Computed values

Crystal, Symmetry, Method, Result
GaMo₅Ta₆, Immm, DFT-r2SCAN, electric field gradient Vzz at Ga 0.98 ×10²¹ V/m²; ηQ(Ga) 0.79; modulus of the gallium nuclear quadrupole coupling e²Qq/h 4.07 MHz; maximum gallium nuclear quadrupole resonance (NQR) frequency 2.24 MHz
AcBaO₂Br, I4mm, r²SCAN+rVV10, electric field gradient Vzz at Ba 7.14 ×10²¹ V/m²; ηQ(Ba) 0.00; modulus of the barium nuclear quadrupole coupling e²Qq/h 40.7 MHz; maximum barium nuclear quadrupole resonance (NQR) frequency 20.4 MHz; electric field gradient Vzz at Ac 48.7 ×10²¹ V/m²; ηQ(Ac) 0.00
ilmenite-type ZnSiO3, R-3, DFT-r2SCAN, electric field gradient Vzz at Zn 3.41 ×10²¹ V/m²; ηQ(Zn) 0.00; modulus of the zinc nuclear quadrupole coupling e²Qq/h 10.0 MHz; maximum zinc nuclear quadrupole resonance (NQR) frequency 3.01 MHz; electric field gradient Vzz at Si 0.49 ×10²¹ V/m²; ηQ(Si) 0.00
IrMnCr₂N, Pmm2, DFT-r2SCAN, electric field gradient Vzz at Mn -3.73 ×10²¹ V/m²; ηQ(Mn) 0.10; modulus of the manganese nuclear quadrupole coupling e²Qq/h 29.8 MHz; maximum manganese nuclear quadrupole resonance (NQR) frequency 8.92 MHz; electric field gradient Vzz at N -1.45 ×10²¹ V/m²; ηQ(N) 0.92
C₅H₄ClNO₂, P2₁/c, r²SCAN+rVV10, electric field gradient Vzz at N -4.22 ×10²¹ V/m²; ηQ(N) 0.95; modulus of the nitrogen nuclear quadrupole coupling e²Qq/h 2.09 MHz; maximum nitrogen nuclear quadrupole resonance (NQR) frequency 2.06 MHz; electric field gradient Vzz at Cl 36.2 ×10²¹ V/m²; ηQ(Cl) 0.15
Ba₃PbB₃O₉, R3̄, DFT-r2SCAN, electric field gradient Vzz at Ba 11.6 ×10²¹ V/m²; ηQ(Ba) 0.84; modulus of the barium nuclear quadrupole coupling e²Qq/h 66.1 MHz; maximum barium nuclear quadrupole resonance (NQR) frequency 36.7 MHz; electric field gradient Vzz at B 2.59 ×10²¹ V/m²; ηQ(B) 0.36
LaSr₂F₇, P3m1, DFT-r2SCAN, electric field gradient Vzz at La 6.04 ×10²¹ V/m²; ηQ(La) 0.00; modulus of the lanthanum nuclear quadrupole coupling e²Qq/h 30.1 MHz; maximum lanthanum nuclear quadrupole resonance (NQR) frequency 6.44 MHz
Pa₂Se₄Cl, Ima2, r²SCAN+rVV10, electric field gradient Vzz at Cl -8.16 ×10²¹ V/m²; ηQ(Cl) 0.12; modulus of the chlorine nuclear quadrupole coupling e²Qq/h 16.1 MHz; maximum chlorine nuclear quadrupole resonance (NQR) frequency 8.08 MHz
SrAgInSn2, I-4m2, DFT-r2SCAN, electric field gradient Vzz at Sr 1.51 ×10²¹ V/m²; ηQ(Sr) 0.00; modulus of the strontium nuclear quadrupole coupling e²Qq/h 11.2 MHz; maximum strontium nuclear quadrupole resonance (NQR) frequency 1.86 MHz; electric field gradient Vzz at Ag -3.93 ×10²¹ V/m²; ηQ(Ag) 0.00
SnRh₃Ba₂, R3̄m, DFT-r2SCAN, electric field gradient Vzz at Sn -11.8 ×10²¹ V/m²; ηQ(Sn) 0.00
wakefieldite (VYO₄), -, DFT-r2SCAN, electric field gradient Vzz at Y 4.08 ×10²¹ V/m²; ηQ(Y) 0.00; electric field gradient Vzz at V -4.04 ×10²¹ V/m²; ηQ(V) 0.00; modulus of the vanadium nuclear quadrupole coupling e²Qq/h 5.08 MHz; maximum vanadium nuclear quadrupole resonance (NQR) frequency 1.09 MHz
InTlCs₂Br₆, P2₁/c, r²SCAN+rVV10, electric field gradient Vzz at Cs 2.84 ×10²¹ V/m²; ηQ(Cs) 0.89; modulus of the cesium nuclear quadrupole coupling e²Qq/h 0.236 MHz; maximum cesium nuclear quadrupole resonance (NQR) frequency 0.046 MHz; electric field gradient Vzz at Tl -1.30 ×10²¹ V/m²; ηQ(Tl) 0.44
Y2NiAs2, P63/mmc, DFT-r2SCAN, electric field gradient Vzz at Y -0.71 ×10²¹ V/m²; ηQ(Y) 0.00; electric field gradient Vzz at Ni 3.56 ×10²¹ V/m²; ηQ(Ni) 0.00; modulus of the nickel nuclear quadrupole coupling e²Qq/h 14.0 MHz; maximum nickel nuclear quadrupole resonance (NQR) frequency 6.98 MHz
InNi₃Ca₃, Cmcm, DFT-r2SCAN, electric field gradient Vzz at In 15.9 ×10²¹ V/m²; ηQ(In) 0.39; modulus of the indium nuclear quadrupole coupling e²Qq/h 297 MHz; maximum indium nuclear quadrupole resonance (NQR) frequency 49.0 MHz
SnInMg₁₄, P4/mmm, DFT-r2SCAN, electric field gradient Vzz at In 4.17 ×10²¹ V/m²; ηQ(In) 0.00; modulus of the indium nuclear quadrupole coupling e²Qq/h 77.9 MHz; maximum indium nuclear quadrupole resonance (NQR) frequency 13.0 MHz
AlFe₂Ge, P4/mmm, DFT-r2SCAN, electric field gradient Vzz at Fe -3.86 ×10²¹ V/m²; ηQ(Fe) 0.34; electric field gradient Vzz at Al -1.56 ×10²¹ V/m²; ηQ(Al) 0.00; modulus of the aluminum nuclear quadrupole coupling e²Qq/h 5.55 MHz; maximum aluminum nuclear quadrupole resonance (NQR) frequency 1.66 MHz
ZrTe3, P21/m, r²SCAN+rVV10, electric field gradient Vzz at Zr 1.24 ×10²¹ V/m²; ηQ(Zr) 0.71; modulus of the zirconium nuclear quadrupole coupling e²Qq/h 5.29 MHz; maximum zirconium nuclear quadrupole resonance (NQR) frequency 1.47 MHz
KTlSn2Br6, R3, r²SCAN+rVV10, electric field gradient Vzz at K 1.10 ×10²¹ V/m²; ηQ(K) 0.00; modulus of the potassium nuclear quadrupole coupling e²Qq/h 1.61 MHz; maximum potassium nuclear quadrupole resonance (NQR) frequency 0.803 MHz; electric field gradient Vzz at Tl 3.69 ×10²¹ V/m²; ηQ(Tl) 0.00
Ag₂Sr₂Ge, C2/c, DFT-r2SCAN, electric field gradient Vzz at Sr 2.38 ×10²¹ V/m²; ηQ(Sr) 0.73; modulus of the strontium nuclear quadrupole coupling e²Qq/h 17.6 MHz; maximum strontium nuclear quadrupole resonance (NQR) frequency 2.79 MHz; electric field gradient Vzz at Ag 18.6 ×10²¹ V/m²; ηQ(Ag) 0.17
MnZnKCl₅, C2/c, r²SCAN+U+rVV10, electric field gradient Vzz at K 1.98 ×10²¹ V/m²; ηQ(K) 0.13; modulus of the potassium nuclear quadrupole coupling e²Qq/h 2.88 MHz; maximum potassium nuclear quadrupole resonance (NQR) frequency 1.45 MHz; electric field gradient Vzz at Zn -1.28 ×10²¹ V/m²; ηQ(Zn) 0.83
Ag₃CaTe₃, R3̄, r²SCAN+rVV10, electric field gradient Vzz at Ag 2.32 ×10²¹ V/m²; ηQ(Ag) 0.71; electric field gradient Vzz at Ca 0.42 ×10²¹ V/m²; ηQ(Ca) 0.00; modulus of the calcium nuclear quadrupole coupling e²Qq/h 0.413 MHz; maximum calcium nuclear quadrupole resonance (NQR) frequency 0.089 MHz
CuCsCl₂F, I4/mmm, r²SCAN+U+rVV10, electric field gradient Vzz at Cs -3.71 ×10²¹ V/m²; ηQ(Cs) 0.00; modulus of the cesium nuclear quadrupole coupling e²Qq/h 0.308 MHz; maximum cesium nuclear quadrupole resonance (NQR) frequency 0.066 MHz; electric field gradient Vzz at Cl 17.8 ×10²¹ V/m²; ηQ(Cl) 0.17
FeHgO₃, P2₁/m, r²SCAN+U+rVV10, electric field gradient Vzz at Fe -1.64 ×10²¹ V/m²; ηQ(Fe) 0.49
PuNa₂O₄, Pbam, r²SCAN+U, electric field gradient Vzz at Na -0.65 ×10²¹ V/m²; ηQ(Na) 0.48; modulus of the sodium nuclear quadrupole coupling e²Qq/h 1.65 MHz; maximum sodium nuclear quadrupole resonance (NQR) frequency 0.854 MHz
RhFeSrSi₂, I4̄m2, DFT-r2SCAN, electric field gradient Vzz at Sr -4.54 ×10²¹ V/m²; ηQ(Sr) 0.11; modulus of the strontium nuclear quadrupole coupling e²Qq/h 33.5 MHz; maximum strontium nuclear quadrupole resonance (NQR) frequency 5.58 MHz; electric field gradient Vzz at Fe 1.75 ×10²¹ V/m²; ηQ(Fe) 0.12
PdTeO₄, P2₁/c, DFT-r2SCAN, electric field gradient Vzz at Te -24.1 ×10²¹ V/m²; ηQ(Te) 0.14
UCdBa₂O₆, Fm3̄m, DFT-r2SCAN, electric field gradient Vzz at Ba 0.00 ×10²¹ V/m²; electric field gradient Vzz at Cd 0.00 ×10²¹ V/m²; electric field gradient Vzz at U 0.00 ×10²¹ V/m²; electric field gradient Vzz at O 1.98 ×10²¹ V/m²; ηQ(O) 0.00; modulus of the oxygen nuclear quadrupole coupling e²Qq/h 1.23 MHz
Zn₃Au₆Ca, P1, DFT-r2SCAN, electric field gradient Vzz at Ca 1.49 ×10²¹ V/m²; ηQ(Ca) 0.11; modulus of the calcium nuclear quadrupole coupling e²Qq/h 1.47 MHz; maximum calcium nuclear quadrupole resonance (NQR) frequency 0.314 MHz
BiBa₂RbO, P4/mmm, r²SCAN+rVV10, electric field gradient Vzz at O -0.82 ×10²¹ V/m²; ηQ(O) 0.00; modulus of the oxygen nuclear quadrupole coupling e²Qq/h 0.507 MHz; maximum oxygen nuclear quadrupole resonance (NQR) frequency 0.152 MHz
Ca3Rh2Zn9, Immm, DFT-r2SCAN, electric field gradient Vzz at Rh -2.29 ×10²¹ V/m²; ηQ(Rh) 0.13
AcIBr₂, Cmcm, r²SCAN+rVV10, electric field gradient Vzz at Ac 12.6 ×10²¹ V/m²; ηQ(Ac) 0.41; electric field gradient Vzz at I -23.7 ×10²¹ V/m²; ηQ(I) 0.59; modulus of the iodine nuclear quadrupole coupling e²Qq/h 395 MHz; maximum iodine nuclear quadrupole resonance (NQR) frequency 112 MHz
HgFr₄Sb₂, R3̄m, r²SCAN+rVV10, electric field gradient Vzz at Sb 23.5 ×10²¹ V/m²; ηQ(Sb) 0.00; modulus of the antimony nuclear quadrupole coupling e²Qq/h 308 MHz; maximum antimony nuclear quadrupole resonance (NQR) frequency 92.4 MHz